First-principles data

Formula & Case & Functional & Li Bader charge [e] & μ_Li (Hirshfeld) [Bohr magnetons] & Spin moment of the whole cell (N↑ − N↓) [Bohr magnetons] & Shortest Li-S distance [Å] & Shortest Li-Nb distance [Å] \\
\hline
isolated Li atom on free-standing monolayer 1H-MoS2 with one Nb-for-Mo substitution & at the site where it adsorbs & r2SCAN+rVV10 & 0.91 & 0.00 & 0 & 2.39 & 3.04 \\